{"formula": "intermediate in the aqueous cleavage of the Ge-O bond of Ge(GeH3)2(OH)-OGeH3 (a cluster model of germanium's native oxide) by HF", "case": "3 further explicit waters, etchant at 1 mol/L, associative path; at this point: adduct", "xc": "B3LYP-D4/C-PCM", "interatomic distance r(Ge-O) for the bond to the departing group [Å]": 2.460, "internuclear separation R(Ge–F) of the new bond [Å]": 1.877, "∠(new bond, bond to LG) [degrees]": 168}
{"formula": "first transition state for Ge-O bond cleavage by F⁻ in the GeO2 cluster model Ge(OH)3-OGe(OH)3 in water", "case": "no further explicit waters, etchant at 1 mol/L, associative path; at this point: Ge-F forms", "xc": "B3LYP-D4/C-PCM", "interatomic distance r(Ge-O) for the bond to the departing group [Å]": 1.783, "imag. freq. (abs. value) [cm⁻¹]": 121, "length of the forming Ge–F bond [Å]": 2.477, "bond angle between the attacking and departing groups [degrees]": 86}
{"formula": "the intermediate in the aqueous cleavage of the Ge-O bond of Ge(SiH3)3-OH (a cluster model of SiGe) by HCl", "case": "3 further explicit waters, etchant at 1 mol/L, its parts already together, associative path; at this point: adduct", "xc": "B3LYP-D4/C-PCM", "interatomic distance r(Ge-O) for the bond to the departing group [Å]": 2.508, "internuclear separation R(Ge–Cl) of the new bond [Å]": 2.381, "∠(new bond, bond to LG) [degrees]": 177}
{"formula": "second transition state (TS2) in the mechanism by which HCl cleaves the Ge–O bond of Ge(OGeH3)2(OH)-OGeH3 (a cluster representing GeO2) in water", "case": "3 further explicit waters, etchant at 1 mol/L, its parts already together, associative path; at this point: Ge-O breaks", "xc": "B3LYP-D4/C-PCM", "interatomic distance r(Ge-O) for the bond to the departing group [Å]": 2.560, "imag. freq. (abs. value) [cm⁻¹]": 82}